DFT results

Q: What does DFT (PBEsol) give for La3ScO6 in #146?
A: The formation energy is -3.43 eV per atom.

Task: estimate the r2SCAN meta-GGA result for Na2Si2O5 in #37.
Answer: longest distance from O to its first shell of neighbours 1.647 Å